Computed values

r2SCAN run on InGa3S2Se4 (Cm) finished: volume = 29 Å³/atom
PBEsol run on MgY2F8 (C2/m, #12), +3% uniaxial strain along [010], other dimensions held finished: energy relative to the unstrained cell = 7.237 meV/atom, uniaxial stress, positive in tension = 5.806 GPa